## K3SeO4H (P-43m, cubic)
r²SCAN+D4 results
remark: without LO-TO splitting
maximum zone-center phonon frequency (no LO-TO splitting): 856 cm⁻¹

## Ru (Fm-3m, cubic)
HSE06 results
near-Fermi-level density of states (DOS, window half-width ≈ 0.2 eV): 0.774 states/eV per atom
average Fermi velocity: 9.418 10⁵ m/s

## NiHfSi4 (R-3m, rhombohedral), lattice parameters set to TiNiSi4 values
r²SCAN+rVV10 results
calculated energy gap: 0.00 eV

## ScTi (Pmma)
PBEsol results
bulk modulus B: 78 GPa

## Pt3Nb2 (I4/mmm, tetragonal), lattice parameters set to Hf2Pt3 values
PET-OMat-S (machine-learned potential) results
minimum optical phonon frequency ω_min at the Γ point (imaginary modes negative): -51.65 cm⁻¹

## NbHfN2 (P-6m2, hexagonal), superlattice with 3/3 periodicity
r²SCAN results
V/N: 11.1 Å³ per atom

## RhW4 (I4/m, tetragonal)
MS0 results
near-Fermi-level density of states (DOS, window half-width ≈ 0.2 eV): 1.041 states/eV per atom

## Ti3Co2Cu (P-3m1)
PET-OMat-S (machine-learned potential) results
remark: without LO-TO splitting
maximum zone-center phonon frequency (no LO-TO splitting): 276 cm⁻¹

## ZnSn2N (P6_3/mmc, hexagonal), lattice parameters set to Ti2ZnN values
PBEsol results
calculated energy gap: 0.00 eV

## Heusler Ru2VSi
r²SCAN results
remark: not the ground state
near-Fermi-level density of states (DOS, window half-width ≈ 0.2 eV): 0.550 states/eV per atom
average Fermi velocity: 2.123 10⁵ m/s
spin polarization ratio near the Fermi energy: 99.56 %
maximum local spin moment: 1.038 Bohr magnetons

## La2H2Te2SeS (Pm, monoclinic)
HSE06 results
bulk modulus B: 28 GPa

## CuIr2Mo (I4/mmm, tetragonal)
HSE06 results
V/N: 13.8 Å³ per atom

## EuAgTeF (P4/nmm)
SevenNet-0 (machine-learned potential) results
VRH shear modulus G: 17.27 GPa
polycrystalline Young's modulus (Hill): 46.76 GPa
C11: 80.14 GPa
C12: 38.00 GPa
C13: 44.43 GPa
C33: 67.04 GPa

## Zr2CN (Pmma)
HSEsol results
calculated energy gap: 0.00 eV

## Co3N (P6_322, hexagonal), -2.25% (11-20) biaxial strain, out-of-plane dimension fixed
PET-OMat-S (machine-learned potential) results
minimum optical phonon frequency ω_min at the Γ point (imaginary modes negative): 147.6 cm⁻¹

## La2AsTe (R-3m, rhombohedral), +1% (11-20) biaxial strain, out-of-plane dimension fixed
HSE06 results
near-Fermi-level density of states (DOS, window half-width ≈ 0.2 eV): 0.372 states/eV per atom
average Fermi velocity: 6.302 10⁵ m/s
strain energy: 2.922 meV per atom
direction-averaged in-plane stress σip (positive for tension): 1.430 GPa